Calculated properties

interstitial H near the interface of SiO2 on the polar faces of Al0.25Ga0.75N, a-SiO2, 1.5 Å from interface 1 on metal-polar Al0.25Ga0.75N(0001), 1 N neighbours for q = +1, 1 Al neighbours for q = -1; HISS (remark: one site in one model; a metastable level in HSE06; the H stays a proton, with its electrons on the stack's own atoms; the same calculation in HSE06 missed its lab check); ε(0/-1) − E_VBM, Al0.25Ga0.75N 1.89 eV
•N≡Ga3 dangling bond with an added Cl, near the interface of Si3N4 on polar-face Al0.25Ga0.75N, interface 2 (Si3N4 on N-polar Al0.25Ga0.75N(000-1)), 1.0 Å into the Al0.25Ga0.75N; TASK (remark: one site in one model; a lower structure may be missing; the passivant also bonds to other atoms; the same calculation in HSE06 missed its lab check); ε(+2/+1) − E_VBM, Al0.25Ga0.75N 0.39 eV; ε(+1/0) − E_VBM, Al0.25Ga0.75N 0.80 eV